Task: estimate the r2SCAN+rVV10//rev-vdW-DF2 result for the reaction Al(N(CH3)2)Br2* → AlBr2* + N(CH3)2* on Al-terminated γ-TiAl(110) (remark: the same calculation in rev-vdW-DF2 missed its lab check; the slab's lower magnetic state isn't used).
Answer: barrier height from the adsorbed reactant to the transition state 0.95 eV and apparent activation barrier, referenced to the gas-phase reactant -1.73 eV

Q: What does rev-vdW-DF2 give for the rearrangement of adsorbed Ta(NH)I to adsorbed Ta(HI)N on the N-terminated (10-11) surface of ε-TaN (remark: this method missed its lab check; only an estimate, as no saddle converged)?
A: The barrier height from the adsorbed reactant to the transition state is 2.55 eV.

Q: What does r2SCAN+rVV10//rev-vdW-DF2 give for AlBr* → Al* + Br* on Al-terminated Al3Ti(110) (remark: the same calculation in rev-vdW-DF2 missed its lab check)?
A: The barrier height from the adsorbed reactant to the transition state is 0.75 eV and the apparent activation barrier, referenced to the gas-phase reactant is -1.80 eV.

Q: What does optB88-vdW//rev-vdW-DF2 give for breakdown of Ru(C2H5)(CO) already adsorbed on ruthenium (10-15) into Ru(CO)* and C2H5* (remark: the same calculation in rev-vdW-DF2 missed its lab check)?
A: The barrier height from the adsorbed reactant to the transition state is 0.25 eV.

Q: What does optB88-vdW//rev-vdW-DF2 give for the reaction CH3C(CH)(CH3)NH2* → CH3C(C)(CH3)NH2* + H* on Mo(110) (remark: the same calculation in rev-vdW-DF2 missed its lab check)?
A: The barrier height from the adsorbed reactant to the transition state is 0.46 eV.

Task: estimate the optB88-vdW//rev-vdW-DF2 result for the elementary step CH3CNCH3* → CH3NCCH2* + H* on the Ru/Si-terminated (110) surface of RuSi in the CsCl structure type (remark: the same calculation in rev-vdW-DF2 missed its lab check).
Answer: barrier height from the adsorbed reactant to the transition state 1.00 eV

Q: What does optB88-vdW//rev-vdW-DF2 give for the reaction cyclo[CCCH(O)CHCHCH]* → CHCHCHCCCHO* on Ir(211) (remark: the same calculation in rev-vdW-DF2 missed its lab check)?
A: The barrier height from the adsorbed reactant to the transition state is 0.83 eV.

Q: What does r2SCAN+rVV10//rev-vdW-DF2 give for the reaction COH* → OH* + C* on Ni/Si-terminated NiSi(010) (axes b < a < c) (remark: the same calculation in rev-vdW-DF2 missed its lab check)?
A: The barrier height from the adsorbed reactant to the transition state is 0.36 eV.

Q: What does RPBE//rev-vdW-DF2 give for the reaction MoCl5* → MoCl4* + Cl* on Si-terminated tetragonal MoSi2(112) (remark: the top lies below the separated reactants or products)?
A: The barrier height from the adsorbed reactant to the transition state is -0.14 eV and the apparent activation barrier, referenced to the gas-phase reactant is -2.05 eV.

Task: estimate the optB88-vdW//rev-vdW-DF2 result for Sc(CH3)Cl2* → ScCl2* + CH3* on Al/Sc-terminated Al3Sc(111) (remark: the same calculation in rev-vdW-DF2 missed its lab check).
Answer: barrier height from the adsorbed reactant to the transition state 0.61 eV

Task: estimate the rev-vdW-DF2 result for the reaction Rh(C2H4)2(Cp)* → Rh(cyclo[CCHCHCHCH])(C2H4)2* + H* on Rh(111) precovered with 5.1 O per nm² (1.57 nm² cell) (remark: this method missed its lab check on clean surfaces' barriers).
Answer: barrier height from the adsorbed reactant to the transition state 0.47 eV and transition-state energy relative to that on the clean surface, both referenced to the gas phase -0.05 eV

Q: What does optB88-vdW//rev-vdW-DF2 give for hydrogen transfer from Si2H6* to the Sc/Si-terminated ScSi(010) surface (c < a < b axis convention) to give SiH3SiH2* and H* (remark: the same calculation in rev-vdW-DF2 missed its lab check)?
A: The barrier height from the adsorbed reactant to the transition state is 0.26 eV and the apparent activation barrier, referenced to the gas-phase reactant is -1.62 eV.

Task: estimate the optB88-vdW//rev-vdW-DF2 result for the reaction CH3C* → CH3* + C* on Al-terminated RuAl(100) (remark: the same calculation in rev-vdW-DF2 missed its lab check).
Answer: barrier height from the adsorbed reactant to the transition state 1.25 eV

Task: estimate the RPBE//rev-vdW-DF2 result for the reaction Al(C2H5)* → Al* + C2H5* on Al/Rh-terminated RhAl(110).
Answer: barrier height from the adsorbed reactant to the transition state 1.83 eV

Q: What does r2SCAN+rVV10//rev-vdW-DF2 give for *SiHI3 → *SiHI2 + *I on TaSi2(10-12) (Si-terminated) (remark: the same calculation in rev-vdW-DF2 missed its lab check)?
A: The barrier height from the adsorbed reactant to the transition state is 0.21 eV and the apparent activation barrier, referenced to the gas-phase reactant is -0.43 eV.

Task: estimate the rev-vdW-DF2 result for the splitting of adsorbed cyclo[CH(SiI)CHCHCHCH] into surface-bound Cp and SiI fragments on the PtSi(011) slab terminated by silicon (cell edges b < a < c) (remark: this method missed its lab check).
Answer: barrier height from the adsorbed reactant to the transition state 0.68 eV

Q: What does rev-vdW-DF2 give for the surface reaction Ni(CH2CHCH2)(CH2CCH2)(a) → Ni(CH2CHCH2)(a) + CH2CCH2(a) over Ni-terminated Ni2Si(100) (δ phase, axes b < a < c) (remark: this method missed its lab check)?
A: The barrier height from the adsorbed reactant to the transition state is 0.45 eV.

Q: What does RPBE//rev-vdW-DF2 give for breakdown of CH3C(CH)N already adsorbed on tungsten (110) into CH3CN* and CH*?
A: The barrier height from the adsorbed reactant to the transition state is 0.71 eV.

Q: What does r2SCAN+rVV10//rev-vdW-DF2 give for the reaction Ir(CO)* → Ir* + CO* on Al/Ir-terminated IrAl(110) (remark: the same calculation in rev-vdW-DF2 missed its lab check)?
A: The barrier height from the adsorbed reactant to the transition state is 0.62 eV.

Q: What does rev-vdW-DF2 give for the reaction Nb(N(CH3)2)2* → Nb(CH3NCH2)(N(CH3)2)* + H* on Si-terminated NbSi2(10-12) (remark: this method missed its lab check)?
A: The barrier height from the adsorbed reactant to the transition state is 1.17 eV.

Task: estimate the rev-vdW-DF2 result for the reaction Ti(CH3CH(CH3)O)3* → Ti(CH3CH(CH3)O)2* + CH3CH(CH3)O* on Si-terminated C49-TiSi2(021) (axes a < c < b) (remark: this method missed its lab check).
Answer: barrier height from the adsorbed reactant to the transition state 0.46 eV

Q: What does r2SCAN+rVV10//rev-vdW-DF2 give for the reaction CuO(dmap)* → Cu(dmap)* + O* on Cu(111) (dmap: 1-dimethylamino-2-propoxide) (remark: the same calculation in rev-vdW-DF2 missed its lab check; the saddle has no imaginary mode on a rigid slab)?
A: The barrier height from the adsorbed reactant to the transition state is 0.31 eV.

Q: What does rev-vdW-DF2 give for CH3C(CH)(CH3)NH2* → CH3C(C)(CH3)NH2* + H* on Ni(111) (remark: this method missed its lab check)?
A: The barrier height from the adsorbed reactant to the transition state is 0.38 eV.

Q: What does optB88-vdW//rev-vdW-DF2 give for *SiH3Br → *SiH3 + *Br on Mo3Si(110) (Si-terminated) (remark: the same calculation in rev-vdW-DF2 missed its lab check; it probably has a faster way to split)?
A: The barrier height from the adsorbed reactant to the transition state is 0.14 eV and the apparent activation barrier, referenced to the gas-phase reactant is -1.35 eV.